compound; system; theory; remark; result
hydroxylated (101) surface of α-cristobalite SiO2 with 4.9 single silanol groups nm⁻²; "etch step (*CH2)2(*O)SiF + HF(g) + NH3(g) → (*CH2)(*O)SiF2 + *CH3 + NH3(g) (HF breaking the Si-C back bond, with NH3 as the proton's relay; CH2 in place of two of the site's O neighbours), 1.63 nm² cell"; rev-vdW-DF2//r2SCAN+rVV10; "r2SCAN+rVV10 missed its lab check on barriers; a higher saddle may lie on the way; the saddle covers only a later part of the step"; "activation barrier relative to the adsorbed state 2.06 eV; TS energy relative to separated reactants 0.51 eV"
H-terminated Ge(111) except at the reaction site; reaction F* + H* → HF(g) (recombinative desorption) at two neighbouring top atoms (Ge-F and Ge-H), 1.25 nm² cell; RPBE//r2SCAN+rVV10; r2SCAN+rVV10 missed its lab check on barriers; "forward activation energy 1.66 eV; reverse barrier from the adsorbed products 0.36 eV; effective energy barrier including the desorption step (largest climb from any state to any later state) 1.66 eV"